First-principles data

LiZrAu2 in Fm-3m, pressure: 2 GPa; DFT (PBE); volume 17.8 Å³ per atom
SiSbAsO7 in P6_3, pressure: 5 GPa; rev-vdW-DF2; hole mass (harmonic mean over directions) 2.230 m_e
Ru11Rh in Amm2, (010) in-plane biaxial strain of -1.2%; r2SCAN meta-GGA (remark: doubtful); energy relative to the unstrained cell 8.475 meV/atom
Zn2InAl3O8 in Cm, (010) in-plane biaxial strain of -4.5%; DFT (PBE); longest distance from Al to its first shell of neighbours 2.072 Å; strain normal to the (010) plane 5.147 %
Ge2SSe3 in C2, +2.4% biaxial strain in the (001) plane; DFT (PBEsol) (remark: doubtful); hole mass (harmonic mean over directions) 0.482 m_e
ordered Sn0.5Ge0.5 in P6_3mc; PET-OMAD-S (machine-learned potential); volume 28.5 Å³ per atom
La4Si3O12 in R-3; DFT (PBE); volume 11.1 Å³ per atom
ordered GaSe0.5S0.5 in P-6m2, (0001) in-plane biaxial strain of -3.6%; rev-vdW-DF2 (remark: doubtful: two programs disagree under rev-vdW-DF2); electron effective mass 0.41 electron masses
ZrTiN2 in P-6m2, +1.5% biaxial strain in the (0001) plane; r2SCAN meta-GGA (remark: doubtful); mean Fermi velocity 4.077 10⁵ m/s
ordered Si0.5Ge0.5 in Pmma, (010) in-plane biaxial strain of +2%; MACE-MPA-0 (machine-learned potential); volume 22.3 Å³ per atom
HfZr2TaO8 in P-4m2, (100) in-plane biaxial strain of -2%; DFT (PBEsol); volume 10.5 Å³ per atom
ordered Ga0.5Al0.5N in Pm, (100) in-plane biaxial strain of -0.75%; HSE06@PBE; calculated smallest direct gap 3.734 eV
Pb2SnTiO6 in P4mm, -4.5% biaxial (001) strain at constant perpendicular cell length; DFT (PBEsol); calculated smallest direct gap 2.263 eV
Cd3In2SnO8 in Cm; WC (remark: doubtful: it includes the strain energy of another functional's geometry); formation energy -1.34 eV per atom
Ge2ZrNbO6 in Pmm2; DFT (PBEsol); volume 13.4 Å³ per atom
Ge2SSe in P4/mmm; DFT (PBEsol) (remark: without LO-TO splitting); highest zone-center phonon 125 cm⁻¹
YAg2B2C in I4/mmm; PET-OMat-S (machine-learned potential); bulk modulus 129 GPa
NaSn2 in Fmmm; DFT (PBEsol); density 5.340 g/cm³; mean distance to the nearest neighbour 3.135 Å; lattice constant a 4.660 Å; lattice constant b 5.208 Å; lattice constant c 13.35 Å; shortest distance from Sn to another atom 3.046 Å
ordered AlSe0.75S0.25 in Pm; PBEsol+D3(BJ) (remark: doubtful); electron effective mass 0.45 electron masses
beta-Zr in Im-3m; PET-OMat-S (machine-learned potential); energy relative to the hcp structure 95.65 meV/atom
SrPd2As2 in P4/nmm, at the lattice parameters of SrAu2As2; DFT (PBE); density of states within about 0.2 eV of the Fermi level 0.554 states/eV per atom
Cd2HgZnTe4 in P3m1; DFT (PBE); elastic constant C33 69.42 GPa; elastic constant C44 11.88 GPa; Poisson's ratio (Hill average) 0.328; longitudinal speed of sound in a polycrystal 3.032 km/s; transverse speed of sound in a polycrystal 1.534 km/s; elastic Debye temperature 156.9 K
YMnFe2Al9 in C2/m; DFT (PBE); magnetic moment 0.28 μB per atom
cubic aluminum phosphide, (110) in-plane biaxial strain of +1%; MACE-MPA-0 (machine-learned potential); energy relative to the unstrained cell 2.385 meV/atom; mean in-plane stress, positive in tension 1.838 GPa